DFT results

Crystal; System; Method; Remark; Minimum Mg-Al distance [Å]; Minimum Mg-Cu distance [Å]; Bader charge of the Mg solute [e]; Additional expansion perpendicular to the boundary plane vs. the clean boundary [Å]
Mg substituting for Al at the Σ5 (310)[001] symmetric tilt grain boundary in θ-CuAl2; 2.2 solute atoms per nm²; r²SCAN; may include another fault beside the boundary; 2.81; 2.90; 1.57; 0.04